Simulation summary

[SevenNet-l3i5 (machine-learned potential)] MnTi4 in I4/m, lattice parameters set to Ti4Mo values (remark: without LO-TO splitting): highest zone-center phonon frequency = 230 cm-1
[r²SCAN-L] Nb2Si in P-62m: density of states within about 0.2 eV of the Fermi level = 0.964 states/eV per atom
[PBEsol] Pt2Ba in Fd-3m (remark: doubtful: two programs disagree under PBEsol): phonon-limited resistivity at 300 K = 25.6 μΩ cm
[PBEsol] W2NbMoC2 in Pm: phonon-limited resistivity at 300 K = 12.5 μΩ cm